Simulation summary

crystal	symmetry	system	theory	remark	result
BiScSe4Tl2	P2/m	neutral Bi antisite on the Tl site (site 1 of 2), cell size N_atoms = 32	r²SCAN	-	mean outward relaxation of the nearest neighbours around the defect 0.004 Å; largest displacement magnitude among host-lattice atoms 0.251 Å
Mo2ReTe8V	Pmm2	Br replacing Te (next to 2 Mo and 1 Re), x_Br = 12.5%	r²SCAN	-	DOS near EF (about ±0.4 eV) 0.342 states/eV per atom; spin polarization P close to the Fermi level -20.98 %; largest local spin magnetic moment μ_spin 1.238 μ_B
(100)-oriented CaGe2MnPd surface	I-4m2	8.3 Å thick film	HSE	-	work function φ 4.0 eV
Al8Nb	C2/m	pair arrangement: intermediate	r²SCAN	-	DOS near EF (about ±0.4 eV) 0.396 states/eV per atom
CoFe2Ni2	R-3m	-	LDA (VWN)	-	DOS near EF (about ±0.2 eV) 1.314 states/eV per atom; spin polarization P close to the Fermi level -49.72 %; largest local spin magnetic moment μ_spin 2.376 μ_B
C2CrMo	P-3m1	Ni replacing Cr (site 1 of 2), substituted fraction x = 1/8	MACE-MPA-0 (machine-learned potential)	-	ΔE_sub 1.5 eV
Cr2SiSn3	C2	-	GGA-PBEsol	not the ground state	volumetric mass density 7.473 g/cm^3; average nearest-neighbor distance ⟨dNN⟩ 2.604 Å; lattice parameter along the a axis 5.487 Å; unit-cell parameter b 8.986 Å; lattice parameter c 5.024 Å; ∠(a, c) of the conventional cell 118.9 deg
PdTaTe5	Cmcm	atomically thin sheet, N = 2 layers	rev-vdW-DF2	-	DOS near EF (about ±0.2 eV) 0.315 states/eV per atom